First-principles data

Crystal	System	Method	Remark	ΔBE (Ru 3d, Fermi-referenced solid minus vacuum-referenced RuO<sub>4</sub> gas) [eV]	Ru 3d core-level shift relative to the mean binding energy inside the defect-free electrode [eV]
pair of Ru(0001) electrodes separated by amorphous HfO<sub>2</sub>	Ru atom (bonded to 9 Ru at 2.59 to 2.73 Å and 2 Hf at 3.15 to 3.27 Å; 2.2 Å from the defect's centre; in the electrode's outer plane) at an O vacancy (2.2 Å into the amorphous HfO2 from the electrode's outer plane) in a stack	r²SCAN ΔSCF	atoms' shifts narrowly missed their lab check; one small model of the interface; the stack has a lower, rebuilt form; includes a wider rearrangement of the stack	-15.60	-0.46
Ru(0001)/a-SiO<sub>2</sub>/Ru(0001) MIM structure with 1.1 added oxygen atoms per nm²	Ru atom (bonded to 11 Ru at 2.55 to 2.75 Å; 2.6 Å from the defect's centre; 2.1 Å into the electrode from the electrode's outer plane) at a Ru vacancy (4.2 Å into the electrode from the electrode's outer plane) in a stack	LAK ΔSCF on r²SCAN geometries	atoms' shifts narrowly missed their lab check; one small model of the interface	-15.30	-0.08